Simulation summary

Compound; Symmetry; System; Theory; Remark; Result
a-In–Ga–Zn–O with cation ratio In:Ga:Zn = 1:4:1; -; "O atom (bonded to 1 In and 2 Ga; 3.49 Å from the defect) (the higher in shift of 2 such) at interstitial H (charge -1; as a hydroxyl; nearest metals Ga at 2.3 Å, Ga at 2.5 Å, Ga at 2.5 Å, Ga at 2.9 Å and In at 3.3 Å)"; DFT (r2SCAN); "not checked against measurements; a learned potential made the glass; metals trap two of the electrons, and in HSE06 such forms are almost never as stable as charge +1; includes a lasting rearrangement of the glass; without the cell's charged background, about 0.2 eV higher per unit of positive charge; with the core hole its sign may differ"; "ΔEB(O 1s, initial state) with respect to the pristine-film O average -0.13 eV; ΔEB(O 1s, initial state) with respect to the same site in the defect-free cell 0.07 eV"
antiferrodistortive SrTiO3; -; Cd substitutional on Ti, net spin moment: 1 μB for charge +1, 0 μB for charge 0, metastable defect configuration for charge 0; HISS + one-dimensional multiphonon theory with HSE06 coupling; "depends on the cell's size; may include a distortion of the host itself; other routes probably dominate; such values missed their lab check badly, and real capture can be far faster"; direct nonradiative multiphonon electron capture cross section at room temperature, initial charge state +1 6.4e-20 cm²
isolated Zn adatom on the bare TiN(100) surface; -; adsorption only, no surface reaction; DFT (PBEsol); the same calculation in r2SCAN+rVV10 missed its lab check; adatom binding energy Eb, free-atom reference (positive = bound) 0.31 eV
rhombohedral LaAlO3; R-3c; La vacancy next to a N substitutional on O, most favourable atomic arrangement for each defect charge; DFT (r2SCAN); "rough, as the host's stress is far from linear; the supercell may bias an open shell's anisotropy; not checked against measurements"; "∂E^f/∂ε_biax, (001) plane, tensile ε > 0, q = +1, EF = VBM -36 meV/%; lowest slope of formation energy vs. tensile strain among defect orientations, uniaxial stress along [100], charge +1, Fermi level at the valence band maximum -86 meV/%; max. dE_f/dε over orientations (uniaxial stress ∥ [100], tensile ε > 0, q = +1, EF = E_VBM) 33 meV/%"
adsorbed MoO2Br2 on Mo(110) with preadsorbed B at 23.2 atoms/nm²; -; simulation cell of 1.12 nm² in the surface plane; rev-vdW-DF2; "this method missed its lab check on clean surfaces; a ligand has nearly left the adsorbed molecule; it may split as it lands"; adsorption energy relative to that on the clean surface (positive = destabilized) 3.47 eV
a-In–Ga–Zn–O with cation ratio In:Ga:Zn = 3:1:1; -; O atom (neighbours Ga at 1.84 Å (which has 4 O), In at 2.17 Å (6 O), In at 2.19 Å (6 O)), pristine structure from quench run 8; DFT (r2SCAN); "not checked against measurements; a learned potential made the glass"; ΔEB(O 1s, initial state) with respect to the pristine-film O average 0.14 eV
monoclinic HfO2; P21/c; S on O's site next to interstitial H, charge 0, spin 1/2, on the O site with 3 Hf at a mean 2.08 Å, about C1 symmetry, nucleus: Hf with 1 H at 1.98 Å, 6 O at 2.05 to 2.39 Å and 1 S at 2.39 Å, 1.98 Å from the atom with the most spin; DD-PBE0 on HSE06 geometries; this charge is never the stable one; spin-up minus spin-down electron count in the atom's Voronoi cell 0.106 electrons
cadmium-doped wurtzite ZnO (25% of cation sites); -; (0001) film, +3% biaxial strain, Zn36Cd12O48 SQS cell, homogeneous polarization switching via the h-BN-like structure; r²SCAN+rVV10; "this method missed its lab check; real films switch at far lower fields"; "forward intrinsic coercive field (maximum-slope estimate from the switching path) 13.9 MV/cm; backward intrinsic coercive field (maximum-slope estimate from the switching path) 13.7 MV/cm"
a shorted capacitor of tetragonal (P4mm) PbZr0.5Ti0.5O3 (001) between TiN(001) electrodes; -; 16 cation planes thick, ending in (Zr,Ti)O2 below and PbO above, ordered alloy, rock-salt TiN strained to fit the film, abrupt single-domain model, polarized away from the top interface, planes counted from the interface that the polarization points away from; r²SCAN+rVV10; "not checked against measurements; the electrode is strained by up to 5.5%"; "out-of-plane polar cation–anion displacement in cation layer 13 0.43 Å; out-of-plane polar cation–anion displacement in cation layer 14 0.28 Å; out-of-plane polar cation–anion displacement in cation layer 15 0.39 Å; out-of-plane polar cation–anion displacement in cation layer 16 0.10 Å"
otherwise H-passivated Ge(001)-2×1 surface; -; reaction InCl3(g) → InCl2* + Cl* (dissociative adsorption) at the two atoms of one dimer (bare Ge and bare Ge), 2.56 nm² slab cell; r²SCAN+rVV10; -; "r(In-Ge), bond formed, in the product geometry 2.57 Å; r(Cl-Ge), bond formed, in the product geometry 2.19 Å"
reaction Ru(Me-amd)2(CO)2* → Ru(Me-amd)(CO)2* + Me-amd* on Ru(0001) precovered with 1.3 Me-amd per nm²; -; 1.59 nm² cell, Me-amd: N,N'-dimethylacetamidinate; rev-vdW-DF2; "this method missed its lab check on clean surfaces' barriers; the search may have missed a lower arrangement of the layer; the clean surface was searched harder than the layer; it binds differently on the clean surface"; transition-state energy relative to that on the clean surface, both referenced to the gas phase 0.55 eV
ordered Hf0.5Zr0.5O2; Pc; W substitutional on Hf next to a Ga substitutional on Hf, polar orthorhombic phase, Hf/Zr in alternating (001) planes, q = -1, S = 1, approx. C1 symmetry; r²SCAN on HSE06 geometries; -; "summed spin population Σρ(Ga) 0.01 electrons; summed spin population Σρ(Hf) 0.03 electrons; summed spin population Σρ(O) 0.42 electrons; summed spin population Σρ(W) 1.46 electrons; summed spin population Σρ(Zr) 0.08 electrons"
O2 adsorbed on α-cristobalite SiO2(101) with 4.9 Si-H per nm²; -; coverage 0.61 per nm², reacted: O2H (with H from the surface, on Si); r²SCAN+rVV10; "not checked against measurements; other products may be lower"; energy change on reactive adsorption of the gas-phase molecule (negative if exothermic) -2.35 eV
am-In2O3; -; "In atom (bonded to 6 O; 3.29 Å from the defect) at interstitial H (charge -1; as H on metal; nearest metals In at 1.9 Å, In at 2.1 Å, In at 2.9 Å, In at 3.3 Å and In at 3.4 Å)"; LAK on r²SCAN geometries; "such values missed their lab check, which had only other elements; a learned potential made the glass; usually not the lowest form at this charge"; ¹¹⁵In quadrupolar coupling constant C_Q -174 MHz
the reaction SiI2N(CH3)2* → SiIN(CH3)2* + I* on Mo/Si-terminated tetragonal MoSi2(110); -; -; rev-vdW-DF2; "this method missed its lab check; an adsorbate has partly split; no saddle was found on the path"; Ea along the proposed path (from the adsorbed reactant) 0.01 eV
NbSi2; P6_222; Mg substitutional on Nb, chemical-potential range limited by precipitation of the pure elements or by vacancies forming spontaneously, without other compounds as competing phases; RPBE on r²SCAN geometries; not checked against measurements; "dissolution energy of Mg from bulk Mg (Nb-rich) 2.78 eV; dissolution energy of Mg from bulk Mg (Si-rich) 1.20 eV"